crystal, symmetry, theory, relative volume increase over the lattice with all lithium extracted [%], average voltage for complete lithium deintercalation [V], average lithium binding energy E_b [eV atom⁻¹], ΔE vs. competing phases (all Li extracted) [meV atom⁻¹], average voltage for full Li extraction [V]
lithium cobalt fluorosulfate, #2, r2SCAN+U, 7.0, 4.84, 4.84, 15, 4.84